Si diffusion along the Σ11 (113)[1-10] symmetric tilt grain boundary in bcc Mo was studied in r2SCAN meta-GGA (remark: this method missed its lab check), where its Si–V pair migration energy along [1-10] (Mo sites) equals 1.63 eV, its Si–V pair migration energy along [33-2] (Mo sites) equals 2.59 eV, its energy barrier for Si interstitial or interstitialcy migration along [1-10] equals 1.07 eV and its energy barrier for Si interstitial or interstitialcy migration along [33-2] equals 2.54 eV.